According to DFT (r2SCAN), CsCuMoSe4 in I-4, No. 82 has a volumetric mass density of 4.82 g/cm3, a formation energy ΔEcp relative to the most competing phases of -16 meV atom⁻¹ and a cohesive energy Ec of 3.67 eV atom⁻¹.
According to DFT (r2SCAN), cubic double perovskite Pb2MgWO6 has a volumetric mass density of 9.42 g/cm3, a formation energy ΔEcp relative to the most competing phases of 16 meV atom⁻¹ and a cohesive energy Ec of 5.32 eV atom⁻¹. Measurements on Pb2MgWO6 (C2221) find a density of 9190 kg/m³.